LDA run on Zn2Zr3O(001) in #213, 7.2-Å-thick slab finished: workfunction = 3.73 eV
MACE-MPA-0 (machine-learned potential) run on SrAg2Bi2 in P4/nmm (remark: without LO-TO splitting) finished: highest Γ-point phonon frequency = 137 cm-1
GGA-PBEsol run on ordered Ta0.25Nb0.75Al3 in #10, Ga_Al center (site 1 of 6), 1 in every 24 substituted finished: DOS near E_F (about ±0.4 eV) = 0.174 states/eV per atom
r²SCAN run on AlIrV6 in #200, neutral Va_Ir center, cell size N_atoms = 32 finished: DOS near E_F (about ±0.4 eV) = 1.028 states/eV per atom
rMS-RPBEl run on CaMg2Au2 in P4/mmm, neutral Au-on-Ca antisite, 30-atom cell (remark: doubtful: the cell's symmetry or starting geometry may have kept it from a lower structure) finished: DOS near E_F (about ±0.4 eV) = 0.410 states/eV per atom
GGA-PBEsol run on CuAgRb2Br4Cl2 in #139, neutral H_i center, relative to the pure elements, supercell of 40 atoms (remark: doubtful) finished: E_f = -0.10 eV
r2SCAN+SOC run on Ga6ScLa in #123, In_Ga center (next to 8 Ga and 4 La), 1 in every 24 substituted finished: substitution energy E_sub = 0.20 eV
GFN1-xTB (tight binding) run on CuPt4Se8 in #166, S_Se center (3-fold site), 1 in every 16 substituted finished: DOS near E_F (about ±0.4 eV) = 0.364 states/eV per atom